DFT results

Task: estimate the r2SCAN+rVV10 result for a free-standing (100) film of 6 cation layers cut from polar orthorhombic (Pca21) ZrO2 (polar axis c, 1×2 cell, bare, doped with 1 Be for Zr and 1 O vacancy per 51 Å² cell, dopants in the outermost cation layer) (remark: not checked against measurements).
Answer: solution energy (taking up wurtzite BeO and giving off monoclinic ZrO2) 0.381 eV per Be and change on doping in the vacuum-level step (face near the dopants minus far face) 0.08 eV